{"formula": "otherwise clean Si0.5Ge0.5(001)-(2×1) coherently strained to Si (−2.0% strain)", "case": "reaction SiCl3* → SiCl2* + Cl* (decomposition of an adsorbed fragment; the group's Cl moves to a surface Si atom that is two bonds from its site, and its Si atom bonds to a surface Ge atom that is two bonds from its site) at the two atoms of one dimer (Si-SiCl3 and Si-Cl), 2.36 nm² supercell", "xc": "rev-vdW-DF2//r²SCAN+rVV10", "remark": "not checked against measurements; one random arrangement of the alloy", "E_rxn to the product, at the best site located [eV]": -0.42}
{"formula": "gaseous S(OiPr)2", "case": "name: diisopropoxosulfur", "xc": "G0W0@ωB97X-D3(BJ)//ωB97X-D3(BJ)", "electron binding energy of occupied level 1, numbered downward from the highest with degenerate levels taken together [eV]": 8.5, "electron binding energy of occupied level 2, numbered downward from the highest with degenerate levels taken together [eV]": 10.7, "electron binding energy of occupied level 3, numbered downward from the highest with degenerate levels taken together [eV]": 10.8, "electron binding energy of occupied level 4, numbered downward from the highest with degenerate levels taken together [eV]": 12.1, "electron binding energy of occupied level 5, numbered downward from the highest with degenerate levels taken together [eV]": 12.1, "electron binding energy of occupied level 6, numbered downward from the highest with degenerate levels taken together [eV]": 12.9}
{"formula": "diamond cubic Si", "sg": "Fd-3m", "case": "B on Si's site next to interstitial Ni, charge 0, spin 1/2, about Cs symmetry, nucleus: Si with 1 B at 2.17 Å, 3 Si at 2.38 to 2.42 Å and 1 Ni at 2.54 Å, 2.54 Å from the atom with the most spin", "xc": "DFT-HSE06", "remark": "the isotropic part lacks core polarization", "²⁹Si HFC Axx (principal value of smallest magnitude) [MHz]": -20.0, "median-magnitude eigenvalue of A(²⁹Si) [MHz]": -21.9, "largest-magnitude principal component of A(²⁹Si) [MHz]": -29.7}
{"formula": "α-quartz O2Si", "case": "Ir_Si defect, charge -2, spin 1/2, about C1 symmetry, nucleus: O with 1 Si at 1.58 Å and 1 Ir at 2.05 Å, part of the defect, 2.05 Å from the atom with the most spin", "xc": "DFT-HSE06", "Fermi contact hyperfine coupling a_iso of ¹⁷O [MHz]": 1.09, "¹⁷O dipolar hyperfine coupling T (A∥ = a_iso + 2T) [MHz]": 0.28, "net spin within the atom's Voronoi cell [electrons]": -0.004, "net p-electron spin within the atom's projector augmented-wave sphere [electrons]": -0.005}
{"formula": "amorphous 1:4:1 indium-gallium-zinc oxide", "case": "mean spectrum of 8 random O atoms, pristine, quenched model 7, 1 eV broadening, energies calibrated against the measured ZnO peak", "xc": "r²SCAN with a full core hole", "remark": "such values missed their lab check; a learned potential made the glass", "onset energy of the oxygen K-edge NEXAFS spectrum at the 0.25 Mb level [eV]": 532.27, "absorption-weighted mean photon energy ⟨E⟩ at the O K edge from 528 to 548 eV [eV]": 538.71, "E_peak of the O K-edge absorption (single peak) [eV]": 535.0}
{"formula": "initially clean rutile GeO2(110) with 2.8 O atoms per nm² each replaced by 2 Br atoms", "case": "removal of one surface atom as GeBr4(g), 1.07 nm² supercell", "xc": "rev-vdW-DF2//r²SCAN+rVV10", "remark": "not checked against measurements; an upper bound; sensitive to the slab's thickness", "energy required for removal at the least strongly held site found, any ligands being taken from the surface [eV]": 1.60}
{"formula": "RuAl(110) slab, initially bare, with I surface coverage of 12.0 atoms per square nanometre", "case": "removal of one surface atom as RuI(g), 1.00 nm² supercell", "xc": "RPBE//r²SCAN+rVV10", "remark": "not checked against measurements; a rebuilt layer, which a real surface needn't reach; an upper bound; r2SCAN+rVV10's magnetism here may be an artefact", "energy required for removal at the least strongly held site found, any ligands being taken from the surface [eV]": 3.82}
{"formula": "4H-CSi", "case": "(As_Si–H_i) defect complex, Si site with quasi-cubic stacking, spin magnetic moments of 0 μB in the +2 charge state and 1 μB in the +1 charge state, with the +2 state in a metastable atomic configuration", "xc": "HISS", "remark": "one charge is never the lowest (negative U); the pair isn't bound at some charges; this method missed its lab check", "charge-state transition level (2+/1+) referenced to the VBM [eV]": 2.05, "charge-state transition level (2+/1+) under the CBM [eV]": 1.63}